DFT results

Calculations on the RuAl2(100) surface (space group I4/mmm) (thickness t = 4.7 Å) with TPSS (remark: doubtful: it includes the strain energy of another functional's geometry) yield a surface formation energy of 2.75 J m⁻².

With RPBE, we obtain for the SiO2(100) surface (space group P21) (thickness t = 8.7 Å) (remark: doubtful: it includes the strain energy of another functional's geometry) a surface formation energy of 1.14 J m⁻². When SiO2 (amorphous) is measured, the mean surface energy is 0.259 J/m² (296 K, surface enthalpy, dried precipitated silica gel, heat of solution calorimetry).

Calculations on the GaAl2NAs2(100) surface (space group Imm2) (thickness t = 3.8 Å) with PET-OMAD-S (machine-learned potential) yield a surface formation energy of 0.53 J m⁻².

With DFT (PBE), we obtain for the (010) surface of Ag2PdO2 (space group Immm) (6.8 Å film) a surface formation energy of 0.72 J m⁻².

Calculations on the ordered Sr0.5Ca0.5Ni2As2(010) surface (space group C2/m) (thickness t = 4.1 Å) with DFT (PBEsol) yield a surface formation energy of 0.93 J m⁻².

Calculations on the Fe3Ni2(0001) surface (space group R-3m) (thickness t = 8.1 Å) with DFT (PBEsol) yield a surface formation energy of 2.60 J m⁻².

Calculations on the TiCo(110) surface (space group Pm-3m) (thickness t = 4.1 Å) with PET-OMat-S (machine-learned potential) yield a surface formation energy of 1.71 J m⁻².

Calculations on the ReSTe(001) surface (space group F-43m) (thickness t = 5.0 Å) with DFT (PBEsol) yield a surface formation energy of 0.67 J m⁻².

Calculations on the (010) surface of Y2HfGeO7 (space group Cm) (4.6 Å film) with DFT (PBEsol) yield a surface formation energy of 1.32 J m⁻².

With PET-OMAD-S (machine-learned potential), we obtain for the Pb2Si(010) surface (space group Imm2) (thickness t = 20.8 Å) (remark: doubtful: the cells may differ in a second way, such as a distortion that only some of them made, so their differences needn't come from the stated change) a surface formation energy of -0.12 J m⁻².

With DFT (PBE), we obtain for the Si2CGe(11-20) surface (space group R3m) (thickness t = 5.1 Å) a surface formation energy of 0.65 J m⁻².

With LAK, we obtain for the ordered Cs0.5Rb0.5Cl0.5I0.5(11-20) surface (space group R3m) (thickness t = 5.1 Å) (remark: doubtful: it includes the strain energy of another functional's geometry) a surface formation energy of 0.19 J m⁻².